Computed values

formula & space group & method & volume [Å³/atom] \\
\hline
tetragonal BaAuO2 & P4/mmm, #123 & r2SCAN+rVV10 & 16.7 \\